Computed values

PtCoW (110) [Imm2, No. 44], slab thickness = 10.9 Å by HSE06 hybrid DFT → work function 5.2 eV
NbTi5 (010) [Amm2, No. 38], slab thickness = 4.9 Å by r²SCAN+D3(BJ)-ATM → work function 3.4 eV
YPt2Sn, (10-10) film, about 12 Å thick, with Pd for the outermost Pt by r2SCAN meta-GGA → work function 3.5 eV
CrMo2WN4 (11-20) [P-6m2, No. 187], slab thickness = 7.0 Å by r2SCAN meta-GGA → work function 4.4 eV
Ag3Ti2 (100) [P4/nmm, No. 129], slab thickness = 5.0 Å by r2SCAN meta-GGA (remark: doubtful) → work function 3.7 eV
InAu5Pd6 (001) [Immm, No. 71], slab thickness = 18.7 Å by HSE06 hybrid DFT → work function 5.2 eV
Ru3Ir2NiAl2, (110) film, about 8 Å thick (on the ordered crystal's own axes), with Cu for the outermost Al by DFT (PBEsol) → work function 5.1 eV
AgCrTi2 (110) [P4/mmm, No. 123], slab thickness = 6.4 Å by MS0 → work function 4.2 eV
NiPd (001) [C2/m, No. 12], slab thickness = 4.3 Å by WC → work function 5.1 eV
SrAl [R-3m], (11-20) surface, 4.5 Å film by DFT-LDA → work function 3.1 eV
Bi2HgSn2 (001) [P-1, No. 2], slab thickness = 17.2 Å by HSE06 hybrid DFT → work function 4.1 eV
Ru2BaGe2 (010) [Fddd, No. 70], slab thickness = 10.5 Å by GAM → work function 3.7 eV
ZnPd5 (10-10) [P-62m, No. 189], slab thickness = 4.1 Å by DFT (PBEsol) → work function 4.7 eV
In2Se (indium(I) selenide) [C2/m, No. 12], (110) surface plane, slab thickness = 7.8 Å by SOGGA → work function 4.5 eV
Sn3YLa4 (101) [I4/mcm, No. 140], slab thickness = 11.1 Å by r2SCAN meta-GGA → work function 3.0 eV
Pd2Mo (100) [Cmcm, No. 63], slab thickness = 16.4 Å by DFT (PBEsol) → work function 5.1 eV
NiPdPtMo (110) [P4mm, No. 99], slab thickness = 3.8 Å by HSE06 hybrid DFT → work function 4.8 eV
Ir5Mo (100) [C2/m, No. 12], slab thickness = 12.2 Å by r2SCAN meta-GGA → work function 4.8 eV
La4YIn5 [P4/mmm], (101) surface, 11.2 Å film by r²SCAN+SOC → work function 3.2 eV
ZrCu2Zn [Fm-3m], (110) surface, 8.7 Å film by r2SCAN meta-GGA → work function 3.9 eV
Ni3Te2Se4 (010) [C2/m, No. 12], slab thickness = 7.3 Å by DFT (PBEsol) → work function 5.0 eV
InSn3, (0001) film, about 11 Å thick, with Al for the outermost In by HSE06 hybrid DFT → work function 4.1 eV
GaCoGe, (110)-oriented film, around 10 Å in thickness, indices relative to the ordered structure's axes by HSE06 hybrid DFT → work function 4.7 eV
ordered W0.75Mo0.25C, (100)-oriented film, ~7 Å slab cut parallel to {11-20} of the hexagonal parent structure, with Nb occupying the outermost Mo sites by r2SCAN meta-GGA → work function 4.4 eV